Simulation summary

wurtzite GaN doped with 16.7% Sc on the cation sites (zero stress, one Ga40Sc8N48 SQS supercell, coherent switching path through the planar layered-hexagonal structure) was studied in DFT (r2SCAN) (remark: not checked against measurements), where its barrier height for polarization switching equals 345.3 meV per formula unit and its relative energy of the reversed state (initial state = 0, dopants not redistributed) equals 0.3 meV per formula unit. polar orthorhombic ZrO2 whose cation sites are 6.25% Y and 3.12% Si, with 1.56% of the O sites vacant to compensate (stress-free, one Zr29Y2SiO63 SQS, homogeneous ferroelectric reversal along the tetragonal-mediated path) was studied in r2SCAN+rVV10 (remark: not checked against measurements), where its barrier height for polarization switching equals 40.4 meV per formula unit, its relative energy of the reversed state (initial state = 0, dopants not redistributed) equals 38.5 meV per formula unit and its c-axis spontaneous polarization, half the polarization change on switching equals 41.4 μC/cm². Within r2SCAN+rVV10, wz-AlN:Zn,Zr with 16.7% Zn and 16.7% Zr as percentages of all cation sites (fully relaxed, single Al32Zn8Zr8N48 SQS, single domain) is found to have a clamped-ion e33 of -0.62 C/m², an internal-strain term of e33 of 2.71 C/m² and a clamped-ion component C33 of the elastic tensor of 408 GPa. Within harmonic transition-state theory on RPBE//rev-vdW-DF2, the elementary step *PtCl2 + *H → *PtCl + *HCl on the Si-terminated (011) surface of PtSi (b < a < c setting) (remark: the saddle is only one stage's, and another may be higher; DFT didn't follow the whole path) is found to have a log10(kf/s⁻¹) at 200 °C, per site at unit coverages of -3.3, a log10(kf/s⁻¹) at 300 °C, per site at unit coverages of -0.3, a log10(kf/s⁻¹) at 400 °C, per site at unit coverages of 1.8 and a log10 of the reverse rate constant in s⁻¹ at 300 °C, per site at unit coverages of 8.7. Within scalar-relativistic ωB97M-V, the isolated neutral Al–Cr diatomic system (lowest-energy electronic solution found, classical scattering integral over the repulsive part of the pair potential, energy as ECM) (remark: not checked against measurements) is found to have a momentum-transport cross section for collisions at 100 eV of 3.03 Å², a momentum-transport cross section for collisions at 300 eV of 1.74 Å², a momentum-transport cross section for collisions at 1000 eV of 0.782 Å² and a momentum-transport cross section for collisions at 3000 eV of 0.353 Å². Within scalar-relativistic r2SCAN, the isolated neutral S–In diatomic system (zero of energy at infinitely separated atoms, lowest electronic state obtained) (remark: not checked against measurements) is found to have a two-body interaction energy at 1.3 Å separation of 32.43 eV, a two-body interaction energy at 1.4 Å separation of 20.41 eV, a two-body interaction energy at 1.5 Å separation of 12.09 eV, a two-body interaction energy at 1.6 Å separation of 6.355 eV, a two-body interaction energy at 1.8 Å separation of -0.076 eV and a two-body interaction energy at 2 Å separation of -2.652 eV. a supported Ta_3 cluster on bare α-Al2O3(0001) (lowest in energy among the flat-lying isomers) was studied in r2SCAN+rVV10, where its shortest intracluster Ta–Ta distance equals 2.41 Å, its shortest adsorbate–O(surface) distance equals 2.05 Å, its ms of the cluster (Hirshfeld, net) equals 0.9 Bohr magnetons and its adhesion energy relative to the free cluster frozen in its supported geometry (positive = bound) equals 7.56 eV. F-containing a-HfO2 with 0.8 HF/nm² adsorbed (rearranged structure) (simulation cell with a 1.20 nm² cross-section parallel to the surface) was studied in r2SCAN+rVV10 (remark: one patch of a glass that a learned potential made), where its Q_Bader (mean) of added H bound to 1 O equals 0.60 e and its ⟨d(H–O)⟩ for added H bonded to 1 O equals 0.963 Å.